Simulation summary

rubidium strontium rhodium fluoride RbSrRhF6 (P312)
functional: r2SCAN+SOC
remark: doubtful
electron effective mass: 5.70 m0

ScPO4 (P21/c)
functional: mTASK
electron effective mass: 1.57 m0